First-principles data

When a w-Al₀.₆₇Sc₀.₃₃N(0001) capacitor (Al(111) electrodes, shorted, V = 0) (8 cation planes thick, ordered alloy with zigzag chains of the rarer cation, fcc Al strained to fit the film, abrupt single-domain model, polarized from bottom to top, with one N vacancy in the layer of cation plane 7 from the bottom, one per 55 Å², neutral cell, planes counted from the interface that the polarization points away from) is calculated with r²SCAN+rVV10 (remark: not checked against measurements; an electrode reconstructed), the mean net Bader charge on the cations of cation layer 1 is 2.22 e, the mean net Bader charge on the cations of cation layer 2 is 2.23 e, the mean net Bader charge on the cations of cation layer 3 is 2.23 e, the mean net Bader charge on the cations of cation layer 4 is 2.23 e, the mean net Bader charge on the cations of cation layer 5 is 2.23 e and the mean net Bader charge on the cations of cation layer 6 is 2.21 e. When a C atom (in a molecule with no bond to the surface; bonded to 2 H and 2 C; one of 2 alike) of intact adsorbed butanal on low-cristobalite SiO₂ (101) facet carrying trimethylsilyloxy groups at 2.4/nm² and OH at 2.4/nm² (adsorbate coverage of 0.61 per nm²) is calculated with HSE06 ΔSCF on r²SCAN+rVV10 geometries (remark: not checked against measurements; one of several forms of this termination; at best metastable, as a reacted form is lower), the core-level C 1s binding-energy shift (relative to C bonded to 2 H and 2 C in gaseous butanal, a mean over 2 such atoms) is -0.90 eV. We ran hybrid DFT (HSE06) on a Ge-for-Y substitution adjacent to a missing O atom (Ge_Y–v_O) in cubic yttria (#206) (charge 0, spin 1/2, on the Y site with 6 O at a mean 2.28 Å, about C1 symmetry, nucleus: Ge with 2 O at 1.92 Å, part of the defect and with the most spin) (remark: this charge is never the stable one; the isotropic part lacks core polarization) and found that its isotropic hyperfine coupling A_iso of the ⁷³Ge nucleus is -215 MHz and its ⁷³Ge dipolar hyperfine constant T (A∥ = a_iso + 2T) is -17.2 MHz. We ran r²SCAN+rVV10 on the band of the symmetric Hf-Cl stretch of Cl bonded to Hf and Rh (one mode per cell) at the reacting site after the step HfCl4 → HfCl3* + Cl* on bare rhodium (111) substrate (computational cell 1.0 nm² in area) (remark: not checked against measurements; noisy force constants; the product may have lower forms) and found that its IR intensity per cell with the field normal to the surface is 2.6 km/mol. When (Be, Hf)-codoped GaN in the rocksalt structure (16.7% and 16.7% of cation sites, respectively) (no applied stress, one SQS realization with cell contents Ga₃₂Be₈Hf₈N₄₈) is calculated with DFT-PBEsol (remark: not checked against measurements), the cell parameter a is 4.280 Å. When ZnTe (F-43m) with Li on 6.25% of the Zn sites (1.1×10²¹ cm⁻³) (periodic array of neutral dopants, at the undoped r2SCAN+rVV10 lattice, no spin-orbit coupling) is calculated with LAK on r²SCAN geometries (remark: the same calculation in HSE06 missed its lab check), the increase in the optical gap ΔEg,opt (undoped host, rigid bands, equal hole density) is 0.454 eV, the Drude effective mass for an equal density of holes in the rigid bands of the undoped host is 0.548 mₑ and the unscreened intraband plasma energy ħω_p of the dopant-free host with the Fermi level rigidly shifted to the same hole density is 1.67 eV. We ran DFT (r2SCAN) on a N-for-O substitution (N_O) in rock-salt magnesium oxide (N↑ − N↓ equivalent to 2 μB at q = +1 and 1 μB at q = 0) and found that its ΔQ (+1/0) is 1.20 amu^½ Å and its maximum ionic displacement between the +1 and 0 charge states is 0.09 Å. When an O atom (neighbours Zn at 1.95 Å (which has 4 O), Zn at 1.98 Å (4 O), Zn at 1.98 Å (4 O), Zn at 2.04 Å (4 O)) in amorphous In-Ga-Zn-O (In:Ga:Zn = 2:1:3) (sample 4, generated by quenching, no defect introduced, smeared by 1 eV, energy axis anchored to the peak position measured for ZnO) is calculated with r²SCAN with half a core hole (remark: not checked against measurements; a learned potential made the glass), the O K-edge XAS peak cross-section (1st of 3 peaks) is 0.68 Mb, the X-ray absorption cross-section σ at the 2nd of 3 O K-edge peaks is 1.26 Mb and the σ_abs at the 3rd of 3 O K-edge peaks is 0.48 Mb. We ran DFT-PBEsol on adsorbed atomic O on the (110) surface of NiAl (Pm-3m) (unreconstructed, with the step along [1-11], on the vicinal (5 4 -1) surface with terraces 10.5 Å wide, one O per 9.9 Å of step, with O in the terrace's middle, bonded to 2 Al of the terrace and 1 Ni of the terrace) (remark: not checked against measurements) and found that its energy relative to the most stable terrace site is 0.03 eV. When AlN:Ca,Ti (8.33 and 8.33 cat%, respectively), layered hexagonal structure with the layers fixed flat (on a wurtzite-phase (0001) template at -2% epitaxial strain, single quasirandom Al₄₀Ca₄Ti₄N₄₈ supercell) is calculated with r²SCAN+rVV10 (remark: not checked against measurements), the cell parameter a is 3.116 Å and the cell parameter c is 4.594 Å. When (Nd, Al) co-substituted perovskite CaTiO₃ (2 Nd on Ca sites and 2 Al on Ti sites per 8 formula units) (one quasi-random realization, no residual stress) is calculated with DFT (LDA) (remark: not checked against measurements; the perovskite cell's tilts and polarity may come from its cation order), the energy of formation from the perovskites, 0.75 CaTiO₃ + 0.25 NdAlO₃ is 44.5 meV per formula unit. We ran DFT (r2SCAN) on N on Si's site at the Si core of the basal 90° Shockley partial in SiC (P63mc) (4H polytype, Burgers vector 1/3⟨1-100⟩, line along ⟨11-20⟩, glide plane (0001), core structure: glide set, with the single-period reconstruction, one defect per 12.3 Å of line) and found that its dNN(N), bulk, q = +1 is 1.67 Å and its Löwdin charge of N in the bulk, charge state +1 is 0.05 e. We ran rev-vdW-DF2//r²SCAN+rVV10 on the reaction O-H* + As(NMe2)3 → O-As(NMe2)2* + HNMe2 (first ligand exchange) on hydroxylated α-Al₂O₃(0001) slab carrying 15.3 bridging OH groups per square nanometre (simulation box cross-sectional area: 1.37 nm2) (remark: r2SCAN+rVV10 missed its lab check on barriers) and found that its E(TS) − E(adsorbed reactants) is 1.04 eV, its barrier height measured from the separated reactants is 0.39 eV and its E(TS) − E(adsorbed products) is 0.02 eV. When the bound B–vacancy pair, with the vacancy on the N site, in Nb₄N₃ (#139) (ground-state N site, CN of B = 6 Nb, including the cost of creating the vacancy, B from α-rh. B, removed N to its elemental standard state) is calculated with DFT (r2SCAN) (remark: not checked against measurements; a site further from the vacancy may bind it more), the heat of solution without zero-point correction is 1.73 eV. When a Fe-for-Ti substitution (Fe_Ti) in rutile titanium dioxide (charge -1, spin 5/2, about D2h symmetry, nucleus: Ti with 6 O at 1.90 to 2.05 Å, 3.51 Å from the atom with the most spin, mean of 4 alike) is calculated with hybrid DFT (HSE06) (remark: not checked against measurements), the quadrupole coupling constant eQV_zz/h for titanium-47 is -14.8 MHz and the quadrupole asymmetry parameter is 0.24. When the etch reaction MnCl2(s) + C2H6(g) → MnCl(C2H5)(g) + HCl(g) of bulk MnCl2 (R-3m) is calculated with RPBE//r²SCAN+rVV10 (remark: only r2SCAN+rVV10 has a lab check's verdict), the net reaction energy per atom removed is 2.98 eV.